Calculated properties

- orthorhombic NaBF4: r2SCAN shifted to the HSE06 gap static refractive index n(0) 1.32, clamped-ion dielectric permittivity ε(∞) 1.74, refractive index n (λ = 589 nm) 1.32, long-wavelength birefringence 0.005, refractive-index anisotropy at 589 nm 0.005, Abbe number 160 [observed: refractive index 1.3012 (orthorhombic, at 589 nm, middle principal value)]
- Ag2(NO3)Cl (space group Pnma): r2SCAN shifted to the HSE06 gap static refractive index n(0) 1.93, clamped-ion dielectric permittivity ε(∞) 3.74, refractive index n (λ = 589 nm) 1.99, long-wavelength birefringence 0.140, refractive-index anisotropy at 589 nm 0.168, Abbe number 21
- NH4PbI3 (space group Pnma): r2SCAN shifted to the HSE06 gap with spin–orbit coupling static refractive index n(0) 2.30, clamped-ion dielectric permittivity ε(∞) 5.28, refractive index n (λ = 589 nm) 2.55, long-wavelength birefringence 0.072, refractive-index anisotropy at 589 nm 0.114, optical absorption edge at 1 μm⁻¹ (direct transitions only) 2.48 eV
- Pb2HgI4 (space group R-3m): r2SCAN+rVV10 shifted to the HSE06 gap static refractive index n(0) 2.50, clamped-ion dielectric permittivity ε(∞) 6.25, refractive index n (λ = 589 nm) 2.74, long-wavelength birefringence 0.022, refractive-index anisotropy at 589 nm 0.039, optical absorption edge at 1 μm⁻¹ (direct transitions only) 2.82 eV
- AgI (space group P63mc): r2SCAN+rVV10 shifted to the HSE06 gap static refractive index n(0) 2.25, clamped-ion dielectric permittivity ε(∞) 5.06, refractive index n (λ = 589 nm) 2.38, long-wavelength birefringence 0.141, refractive-index anisotropy at 589 nm 0.187, optical absorption edge at 1 μm⁻¹ (direct transitions only) 2.58 eV [observed: AgI (iodyrite, P63mc): size of the birefringence 0.01 (single crystal, at 589 nm); AgI (phase not stated): electronic permittivity 4.9 (optical dielectric constant); AgI (wurtzite, P63mc): refractive index 2.22]
- CsTl (space group Fddd): r2SCAN shifted to the HSE06 gap static refractive index n(0) 4.11, clamped-ion dielectric permittivity ε(∞) 16.9, refractive index n (λ = 589 nm) 2.69, long-wavelength birefringence 0.899, refractive-index anisotropy at 589 nm 0.468, optical absorption edge at 1 μm⁻¹ (direct transitions only) 0.65 eV
- K2AmP4O12 (space group I-4): r2SCAN shifted to the HSE06 gap static refractive index n(0) 1.61, clamped-ion dielectric permittivity ε(∞) 2.61, refractive index n (λ = 589 nm) 1.65, long-wavelength birefringence 0.011, refractive-index anisotropy at 589 nm 0.017, optical absorption edge at 1 μm⁻¹ (direct transitions only) 3.53 eV
- TlEr2Cu3S5 (space group Cmcm): r2SCAN shifted to the HSE06 gap static refractive index n(0) 2.73, clamped-ion dielectric permittivity ε(∞) 7.46, refractive index n (λ = 589 nm) 2.98, long-wavelength birefringence 0.102, refractive-index anisotropy at 589 nm 0.165, optical absorption edge at 1 μm⁻¹ (direct transitions only) 2.70 eV
- CuAlGeS4 (space group I-4): r2SCAN shifted to the HSE06 gap static refractive index n(0) 2.41, clamped-ion dielectric permittivity ε(∞) 5.81, refractive index n (λ = 589 nm) 2.55, long-wavelength birefringence 0.010, refractive-index anisotropy at 589 nm 0.026, Abbe number 13
- CaMn(PO4)2 (space group P-3): r2SCAN+U shifted to the HSE06 gap static refractive index n(0) 1.98, clamped-ion dielectric permittivity ε(∞) 3.90, refractive index n (λ = 589 nm) 2.07, long-wavelength birefringence 0.062, refractive-index anisotropy at 589 nm 0.075, Abbe number 12
- Na3SmBr6 (space group R-3): r2SCAN+rVV10 shifted to the HSE06 gap static refractive index n(0) 1.75, clamped-ion dielectric permittivity ε(∞) 3.05, refractive index n (λ = 589 nm) 1.78, long-wavelength birefringence 0.021, refractive-index anisotropy at 589 nm 0.023, Abbe number 30
- KCdPuCl6 (space group P-31c): r2SCAN+rVV10 shifted to the HSE06 gap static refractive index n(0) 1.65, clamped-ion dielectric permittivity ε(∞) 2.71, refractive index n (λ = 589 nm) 1.66, long-wavelength birefringence 0.029, refractive-index anisotropy at 589 nm 0.032, Abbe number 52